Calculated properties

| Compound | Space group | Case | Functional | Remark | Result |
|---|---|---|---|---|---|
| monoclinic hafnium(IV) oxide | P2_1/c | tin-for-hafnium substitution neighboring interstitial nitrogen (Sn_{Hf}–N_{i}), O site (3 × Hf, 2.04–2.14 Å), q = -1 | DFT (r2SCAN) | such values missed their lab check | O 1s binding energy shift from the defect-free crystal in the initial-state approximation, for one atom 3.4 Å from the defect centre (lower value of 2 site types at this distance) -0.33 eV; O 1s BE shift vs. defect-free bulk in the initial-state approximation (single atom 3.4 Å from the defect centre, higher-valued of 2 environments at this distance) -0.22 eV; O 1s binding energy shift from the defect-free crystal in the initial-state approximation, for one atom 3.6 Å from the defect centre (lower value of 2 site types at this distance) -0.51 eV; O 1s BE shift vs. defect-free bulk in the initial-state approximation (single atom 3.6 Å from the defect centre, higher-valued of 2 environments at this distance) -0.01 eV; initial-state shift in O 1s core-electron binding energy (ΔCEBE) from its perfect-crystal value, for a single atom 5.2 Å from the defect center -0.34 eV |
| α-aluminum(III) oxide | R-3c | phosphorus-for-oxygen substitution (P_{O}), charge state -1 | DFT (r2SCAN) | such values missed their lab check | mean initial-state O 1s binding energy shift from the pristine crystal for 2 atoms at 2.8 Å from the defect centre, 3rd highest in value of 3 inequivalent sets there -0.92 eV; initial-state chemical shift of the oxygen 1s binding energy with respect to the defect-free host, averaged over 2 atoms 2.8 Å from the defect centre (2nd of 3 environments at that distance in descending order of value) -0.84 eV; initial-state ΔEB(O 1s) w.r.t. perfect crystal (mean of 2 atoms at r = 2.8 Å from defect center, highest-valued of 3 site types at this r) -0.60 eV; initial-state ΔEB(O 1s) w.r.t. perfect crystal (avg. of 2 atoms at r = 2.9 Å from defect center, lower-valued of 2 site types at this r) -0.55 eV; initial-state O 1s core-level binding energy shift relative to the pristine crystal, averaged over 2 atoms at 2.9 Å from the defect center (higher value of 2 inequivalent site types at that distance) -0.46 eV; initial-state shift in O 1s core-electron binding energy (ΔCEBE) from its perfect-crystal value, for a single atom 3.0 Å from the defect center -0.40 eV |